Computed values

Task: estimate the r2SCAN result for a Ga atom (with a share of the trapped electrons; neighbours O at 1.86, 1.87 and 1.88 Å; nearest metal Ga at 2.51 Å; 1.58 Å from the defect) at an O vacancy (charge 0; the missing O was bonded to 2 Ga and 1 Zn; nearest metals Ga at 1.6 Å, Ga at 1.8 Å, Zn at 2.5 Å, Zn at 3.0 Å and Zn at 3.4 Å) in a-GaZnO (Ga:Zn = 1:5) (remark: not checked against measurements; a learned potential made the glass; with the core hole its sign may differ).
Answer: initial-state contribution to the Ga 1s binding energy shift from the average over Ga atoms in the defect-free film -0.04 eV and initial-state contribution to the Ga 1s binding energy shift, referenced to the same atom with no defect present 0.17 eV

Q: What does r2SCAN give for a Ga atom (bonded to 5 O; to 6 O without the defect; 1.96 Å from the defect) at an O vacancy (charge 0; the missing O was bonded to 3 Ga; nearest metals Ga at 1.5 Å, Ga at 2.0 Å, Ga at 2.1 Å, In at 3.5 Å and Ga at 3.7 Å) in a-InGaO (In:Ga = 1:5) (remark: not checked against measurements; a learned potential made the glass; with the core hole its sign may differ)?
A: The initial-state contribution to the Ga 1s binding energy shift from the average over Ga atoms in the defect-free film is -0.19 eV and the initial-state contribution to the Ga 1s binding energy shift, referenced to the same atom with no defect present is 0.48 eV.

Task: estimate the r2SCAN result for a Ga atom (bonded to 4 O; 3.70 Å from the defect) at interstitial H (charge +1; as a hydroxyl; nearest metals Ga at 2.5 Å, In at 2.7 Å, In at 2.9 Å, Zn at 3.1 Å and Ga at 3.1 Å) in amorphous phase of In-Ga-Zn-O with 2:3:1 cation stoichiometry (remark: not checked against measurements; a learned potential made the glass; without the cell's charged background, about 0.2 eV higher per unit of positive charge; with the core hole its sign may differ).
Answer: initial-state contribution to the Ga 1s binding energy shift from the average over Ga atoms in the defect-free film -0.15 eV and initial-state contribution to the Ga 1s binding energy shift, referenced to the same atom with no defect present 0.05 eV

Q: What does r2SCAN give for a Ga atom (bonded to 4 O; 3.34 Å from the defect) at an O vacancy (charge 0; the missing O was bonded to 3 Ga; nearest metals Ga at 1.4 Å, Ga at 2.2 Å, Ga at 2.8 Å, Zn at 3.3 Å and Ga at 3.3 Å) in amorphous Ga-Zn oxide (Ga:Zn = 2:1) (remark: not checked against measurements; a learned potential made the glass; with the core hole its sign may differ)?
A: The initial-state contribution to the Ga 1s binding energy shift from the average over Ga atoms in the defect-free film is 0.31 eV and the initial-state contribution to the Ga 1s binding energy shift, referenced to the same atom with no defect present is 0.15 eV.

Q: What does r2SCAN give for a Ga atom (bonded to 5 O; to 4 O without the defect; 3.95 Å from the defect) at an O vacancy (charge +2; the missing O was bonded to 3 Ga; nearest metals Ga at 2.2 Å, Ga at 2.3 Å, Ga at 2.4 Å, Ga at 2.9 Å and Ga at 3.3 Å) in amorphous Ga-Zn oxide (Ga:Zn = 5:1) (remark: not checked against measurements; a learned potential made the glass; without the cell's charged background, about 0.2 eV higher per unit of positive charge; with the core hole its sign may differ)?
A: The initial-state contribution to the Ga 1s binding energy shift from the average over Ga atoms in the defect-free film is 0.47 eV and the initial-state contribution to the Ga 1s binding energy shift, referenced to the same atom with no defect present is 0.52 eV.

Task: estimate the r2SCAN result for a Ga atom (neighbours O at 1.84, 1.88, 1.93, 1.94 and 2.17 Å; nearest metal Zn at 2.90 Å; 2.62 Å from the defect) at interstitial H (charge +1; as a hydroxyl; nearest metals Zn at 2.5 Å, Ga at 2.5 Å, Ga at 2.6 Å, Zn at 2.6 Å and Ga at 2.7 Å) in amorphous phase of In-Ga-Zn-O with 1:4:1 cation stoichiometry (remark: not checked against measurements; a learned potential made the glass; without the cell's charged background, about 0.2 eV higher per unit of positive charge; with the core hole its sign may differ).
Answer: initial-state contribution to the Ga 1s binding energy shift from the average over Ga atoms in the defect-free film 0.22 eV and initial-state contribution to the Ga 1s binding energy shift, referenced to the same atom with no defect present 0.39 eV

Q: What does r2SCAN give for a Ga atom (bonded to 4 O; 2.15 Å from the defect) at an O vacancy (charge +2; the missing O was bonded to 3 Ga; nearest metals Ga at 2.2 Å, Ga at 2.5 Å, Ga at 2.6 Å, Ga at 2.8 Å and Ga at 3.1 Å) in a-InGaO (In:Ga = 2:1) (remark: not checked against measurements; a learned potential made the glass; the structure isn't a minimum in HSE06; without the cell's charged background, about 0.2 eV higher per unit of positive charge; with the core hole its sign may differ)?
A: The initial-state contribution to the Ga 1s binding energy shift from the average over Ga atoms in the defect-free film is 0.21 eV and the initial-state contribution to the Ga 1s binding energy shift, referenced to the same atom with no defect present is -0.29 eV.

Task: estimate the r2SCAN result for a Ga atom (bonded to 5 O; 3.42 Å from the defect) at interstitial H (charge -1; as H on metal; nearest metals Ga at 1.7 Å, Ga at 1.8 Å, Ga at 2.6 Å, Ga at 2.9 Å and Ga at 3.2 Å) in amorphous Ga2O3 (remark: not checked against measurements; a learned potential made the glass; usually not the lowest form at this charge; without the cell's charged background, about 0.2 eV higher per unit of positive charge; with the core hole its sign may differ).
Answer: initial-state contribution to the Ga 1s binding energy shift from the average over Ga atoms in the defect-free film -0.39 eV and initial-state contribution to the Ga 1s binding energy shift, referenced to the same atom with no defect present -0.26 eV